(010)-oriented LaSbP2 surface in No. 8, 7.9 Å thick film / r2SCAN (remark: doubtful: the cells may differ in a second way, such as a distortion that only some of them made, so their differences needn't come from the stated change) / minimum atomic pair distance r_min 2.398 Å
LaCoAl in No. 14 / r2SCAN / minimum atomic pair distance r_min 2.376 Å